Compound & System & Method & Remark & Result \\
\hline
NiCl* dissociation to Ni* + Cl* at the Al/Ni-terminated NiAl(110) surface & - & harmonic transition-state theory on optB88-vdW//rev-vdW-DF2 & the same calculation in rev-vdW-DF2 missed its lab check on barriers & log10 of the forward rate constant in s⁻¹ at 200 °C 8.0; log10 of the forward rate constant in s⁻¹ at 300 °C 8.8; log10 of the forward rate constant in s⁻¹ at 400 °C 9.4; lg(k$_{rev}$/s⁻¹) at 300 °C, site-normalised, unit coverages 12.4 \\
GaF3(01-12) at its fivefold site & reaction Ga* + 3 F* + HCl(g) → Ga vacancy + GaF2Cl(g) + HF(g) at a top Ga atom (originally bonded to 5 F), 2.01 nm² cell & ωB97M-V//r²SCAN+rVV10 & r2SCAN+rVV10 missed its lab check on which materials etch & overall reaction energy per atom removed 4.12 eV \\
fluorine-modified amorphous HfO$_2$ in which 5.0 out of 6.7 OH per nm² have been substituted by F & 1.20 nm² cell & r²SCAN+rVV10 & a rebuilt layer, which a real surface needn't reach; from a provisional projection; one patch of a glass that a learned potential made & F-Hf ICOHP (avg.), added F attached to 2 Hf -3.93 eV; ⟨ICOBI⟩(F–Hf), added F, CN_Hf = 2 0.40 \\
β-Si$_3$N$_4$(0001) functionalized with NH$_2$ at 6.0/nm² and NH at 6.0/nm² & band of the rock of NH2 bonded to Si (3 modes per cell) at the reacting site before the step N-H* + Hf(OMe)4 → N-Hf(OMe)3* + MeOH, 1.5 nm² cell & DFT-PBEsol & such values missed their lab check in r2SCAN+rVV10; less sure, as it couples to atoms that were held & intensity-weighted mean harmonic frequency 891 cm^-1 \\